* LuScGa2O6 (space group P-3m1): MACE-MPA-0 (machine-learned potential) atomic volume 12 A^3/atom